Simulation summary

Q: What does optB86b-vdW give for MgAl2Se4 in R-3m?
A: The ρ is 3.86 g/cm^3 and the energy above the lowest-energy combination of other phases is 29 meV atom⁻¹.

Q: What does DFT-r2SCAN give for BaYGe in I4/mmm, No. 139?
A: The ρ is 4.98 g/cm^3, the energy above the lowest-energy combination of other phases is 79 meV atom⁻¹, the crystal binding energy relative to isolated atoms is 4.02 eV per atom and the DOS(EF) is 0.29 per eV per atom.

Task: estimate the DFT-r2SCAN result for Ti4NbN5 in R-3m, No. 166.
Answer: ρ 6.06 g/cm^3, energy above the lowest-energy combination of other phases 3 meV atom⁻¹, crystal binding energy relative to isolated atoms 6.72 eV per atom and DOS(EF) 0.33 per eV per atom

Q: What does r²SCAN+U give for Pb4Fe3O8Cl in P4/mbm?
A: The ρ is 8.15 g/cm^3 and the energy above the lowest-energy combination of other phases is 8 meV atom⁻¹.
In experiments on Pb4Fe3O8Cl (hematophanite, P4/mmm), the density is 7.7 g/cm³.

Q: What does DFT-r2SCAN give for YCrTeO6 in P-31c, No. 163?
A: The ρ is 5.49 g/cm^3, the energy above the lowest-energy combination of other phases is -15 meV atom⁻¹ and the crystal binding energy relative to isolated atoms is 5.34 eV per atom.

Q: What does r²SCAN+rVV10 give for CuBe2InTe4 in I-4?
A: The ρ is 5.68 g/cm^3, the energy above the lowest-energy combination of other phases is 17 meV atom⁻¹ and the crystal binding energy relative to isolated atoms is 3.45 eV per atom.

Task: estimate the DFT-r2SCAN result for CaScHf2N4 in Imma, No. 74.
Answer: ρ 8.51 g/cm^3, energy above the lowest-energy combination of other phases 27 meV atom⁻¹, crystal binding energy relative to isolated atoms 6.69 eV per atom and DOS(EF) 0.15 per eV per atom

Q: What does DFT-r2SCAN give for Pt2SbTe3 in P-3m1, No. 164?
A: The ρ is 9.87 g/cm^3, the energy above the lowest-energy combination of other phases is 43 meV atom⁻¹, the crystal binding energy relative to isolated atoms is 3.86 eV per atom and the DOS(EF) is 0.33 per eV per atom.